First-principles data

rev-vdW-DF2 run on V8O (P42/mnm) (remark: open d shells are described poorly without a U) finished: d_min(O-O) = 2.958 Å, closest O-V contact = 1.919 Å, d_min(V-V) = 2.468 Å